Within r2SCAN+rVV10, PdS2Br6 [P-1] (at 2 GPa) is found to have a calculated minimum direct band gap of 1.116 eV. Within GGA-PBEsol, ZrMn$_{2}$Al$_{5}$ [I4/mmm] is found to have an electronic DOS in a window of about ±0.4 eV centered on the Fermi energy of 0.426 states/eV per atom and a largest single-site spin moment (m$_{max}$) of 2.180 μ_B.